| Formula | Space group | System | Method | Remark | Step formation energy per period [meV] | Step formation energy per length [meV/Å] |
|---|---|---|---|---|---|---|
| nickel (Ni) | Fm-3m, #225 | {100}-microfaceted close-packed step (A step) on the (111) surface, non-reconstructed (223) vicinal slab, 1 ML step height, 9.9 Å terrace width | PBEsol | the same calculation in r2SCAN+rVV10 missed its lab check | 444 | 181.5 |